First-principles data

formula	space group	case	theory	remark	core-level P 2p binding-energy shift (relative to the perfect crystal) [eV]
zincblende gallium phosphide	F-43m	Mo dopant on a Ga site (MoGa), charge -1, atom: P with 1 Mo at 2.34 Å and 3 Ga at 2.36 Å, 2.3 Å from the defect	HSE06 ΔSCF on r²SCAN geometries	such values missed their lab check, which had only other elements; one k-point can split like atoms by about 0.3 eV	-0.61